Calculated properties

Task: estimate the r²SCAN result for Pb3Tm4O9 (lead thulium oxide) [R3, rhombohedral].
Answer: ΔEf -2.8 eV/atom

Experiment gives Rb2S (Fm-3m) a formation enthalpy of -83.2 kcal/mol, or -1.2 eV/atom (298 K).
Task: estimate the r2SCAN+rVV10 result for Rb2S [I41/amd].
Answer: ΔEf -1.1 eV/atom

Q: What does r2SCAN+U give for Al2VF9 [P-3m1]?
A: The ΔEf is -3.6 eV/atom.

Task: estimate the r²SCAN result for intermetallic Ca12Ni6Ga [Im-3, cubic].
Answer: ΔEf -0.1 eV/atom

Task: estimate the r2SCAN+rVV10 result for HgNO3 [C2/m, monoclinic].
Answer: ΔEf -0.4 eV/atom

Task: estimate the r²SCAN result for intermetallic VCoNi2 [Cmcm, orthorhombic].
Answer: ΔEf -0.2 eV/atom

Task: estimate the r²SCAN result for Ti2FeCoAs2 (titanium iron cobalt arsenide) [Immm, orthorhombic].
Answer: ΔEf -0.7 eV/atom

Q: What does GGA-PBE give for intermetallic K2Ca3Bi3 [P6_3/mcm, hexagonal]?
A: The ΔEf is -0.6 eV/atom.

Q: What does r2SCAN+rVV10 give for Ta2NSe2 [P-3m1]?
A: The ΔEf is -1.0 eV/atom.

Task: estimate the r2SCAN+U result for BiCo2F9 [C2].
Answer: ΔEf -2.3 eV/atom

Task: estimate the r²SCAN result for dittmarite-type KNiPO4·H2O.
Answer: ΔEf -1.8 eV/atom

Q: What does PBE0 give for BPO4 [Cc, monoclinic]?
A: The ΔEf is -2.4 eV/atom.

Q: What does r²SCAN give for ScBe2Ge2 (scandium beryllium germanide) [P-3m1, trigonal]?
A: The ΔEf is -0.3 eV/atom.

Q: What does r2SCAN+U give for Mn3Ti3O8 [P2/c]?
A: The ΔEf is -2.7 eV/atom.

Task: estimate the r²SCAN result for Mg4H29B7 [C2, monoclinic].
Answer: ΔEf -0.2 eV/atom

Q: What does r²SCAN give for intermetallic FeCo2 [I4/mmm, tetragonal]?
A: The ΔEf is -0.1 eV/atom.

Task: estimate the HSE result for CdB6O10 [C2, monoclinic].
Answer: ΔEf -2.3 eV/atom

Task: estimate the r²SCAN result for Na3B5O9 [P1].
Answer: ΔEf -2.5 eV/atom

Task: estimate the GGA-PBE result for L12 Ni3Pt [Pm-3m].
Answer: ΔEf -0.1 eV/atom

Task: estimate the r²SCAN result for BaFeO4 [Pnma].
Answer: ΔEf -1.9 eV/atom

Task: estimate the r²SCAN result for Na3YO3 (sodium yttrium oxide) [Pm-3m, cubic].
Answer: ΔEf -2.3 eV/atom

Task: estimate the r2SCAN+rVV10 result for KNd(SO4)2 [P-1].
Answer: ΔEf -2.3 eV/atom

Q: What does r2SCAN+rVV10 give for CsAuSe3 (cesium gold selenide) [C2/c, monoclinic]?
A: The ΔEf is -0.6 eV/atom.

Q: What does r2SCAN+U give for MoMnSCl3 [C2/c, monoclinic]?
A: The ΔEf is -1.1 eV/atom.